Simulation summary

1. WO3 [P21/c], Mg on W's site: r2SCAN (remark: this charge state isn't settled) minimum Mg–O interatomic distance in charge state -4 1.98 angstrom, Mg displacement from the ideal lattice site, charge state -4 0.09 angstrom
2. a-InGaZnO (In:Ga:Zn = 2:2:1), O atom (bonded to 1 In and 2 Ga at 1.85 to 2.18 Å), undefected host, quenched structure no. 3: r²SCAN with semicore states (remark: such values missed their lab check; a learned potential made the glass) ¹⁷O NMR quadrupolar coupling parameter C_Q 4.29 MHz
3. Ni–Ga pair (neutral atoms, isolated), lowest-energy electronic solution found, vs. two non-interacting atoms: scalar-relativistic MP2 (remark: not checked against measurements; far from CCSD(T), as second order isn't enough) interatomic potential at 1.4 Å 9.482 eV, interatomic potential at 1.5 Å 4.024 eV, interatomic potential at 1.6 Å 0.587 eV, interatomic potential at 1.8 Å -2.796 eV, interatomic potential at 2 Å -3.774 eV
4. amorphous InGaZnO₄ quenched at 270 K/ps, H atom (neighbours Ga at 1.79 Å (which has 4 O), In at 1.94 Å (4 O); nearest O at 2.53 and 2.64 Å) at an O vacancy holding one H (charge +1; as H on metal; the missing O was bonded to 2 In and 1 Ga; nearest metals Ga at 1.5 Å, In at 2.2 Å, In at 2.7 Å, Ga at 3.5 Å and Ga at 3.6 Å): r2SCAN (remark: such values missed their lab check, which had only other elements; a learned potential made the glass) NQCC C_Q for ²H 0.056 MHz, electric-field-gradient (EFG) asymmetry η 0.19
5. B20 CoSi [P213], As on Si's site: PBEsol (remark: a doubtful electronic state; not checked against measurements) ΔEf at a hydrostatic volume change ΔV/V0 = -1.5% 66 meV, ΔEf at a hydrostatic volume change ΔV/V0 = +1.5% -63 meV, strain-induced change in formation energy, (001) biaxial strain of -2% 106 meV, strain-induced change in formation energy, (001) biaxial strain of +2% -104 meV, ΔE^f (σ ∥ [100], ε = -1%) 19 meV, ΔE^f (σ ∥ [100], ε = +1%) -19 meV
6. surface reaction SiHCl₃_ads → SiCl₃_ads + H_ads on single-crystal Rh(111): harmonic transition-state theory on r²SCAN+rVV10//rev-vdW-DF2 (remark: the same calculation in rev-vdW-DF2 missed its lab check on barriers; it probably has a faster way to split; no saddle, as the path falls straight to the products; the slab's lower magnetic state isn't used) log10 k_fwd (s⁻¹) at 200 °C 10.5, log10 k_fwd (s⁻¹) at 300 °C 10.8, log10 k_fwd (s⁻¹) at 400 °C 11.0, log10(k_rev/s⁻¹) at 300 °C, per site at unit coverages -6.1, log10 γ at 300 °C, γ = reaction probability per gas-surface collision 0.0
7. gas-phase dissociative electron attachment e⁻ + SnCl3(dmae) → SnCl2(dmae)⁻ + Cl, dmae: 2-dimethylaminoethoxo: ωB97M-V//ωB97X-D3(BJ) (remark: not checked against measurements) thermochemical threshold Eth(0 K) 0.56 eV
8. diamond cubic Si, nitrogen–tellurium complex (Nᵢ–Te_{Si}), charge +1, atom: Te with 4 Si at 2.56 to 2.99 Å, part of the defect: HSE06 ΔSCF on r²SCAN geometries (remark: such values missed their lab check, which had only other elements; one k-point can split like atoms by about 0.3 eV) Te 3d core-level shift with respect to Te_Si in the +2 charge state -0.95 eV